Computed values

PBEsol predicts that UAl3 (Pm-3m) has a spin moment at the U site of 1.85 Bohr magnetons. r²SCAN+rVV10 gives bixbyite Sc2O3 a cohesive energy of 7.31 eV per atom. When Sc2O3 (Ia-3) is measured, the cohesive energy is 7.07 eV per atom (heats of formation).